{"formula": "InGaZnO4 with an amorphous structure", "case": "Zn atom (bonded to 4 O; 3.78 Å from the defect) at an O vacancy (charge 0; the missing O was bonded to 1 Ga and 3 Zn; nearest metals Zn at 1.7 Å, Zn at 1.8 Å, Ga at 1.8 Å, Zn at 2.6 Å and In at 3.4 Å)", "xc": "r²SCAN", "remark": "not checked against measurements; a learned potential made the glass; with the core hole its sign may differ", "initial-state zinc 1s core-electron binding energy minus its mean value in the film without defects [eV]": 0.35, "Zn 1s binding energy shift in the initial-state approximation, relative to the same atom without the defect [eV]": -0.09}
{"formula": "the gas-phase reaction Ru(acnac)3 → Ru(acnac)2 + acnac", "case": "acnac: 4-methylamino-3-penten-2-onato", "xc": "a collision-limit estimate on ωB97M-V//PBE0-D3(BJ)", "remark": "not checked against measurements", "upper bound on log10(k∞/s⁻¹) at 200 °C": -13.6, "upper bound on log10(k∞/s⁻¹) at 300 °C": -7.4, "upper bound on log10(k∞/s⁻¹) at 400 °C": -3.1}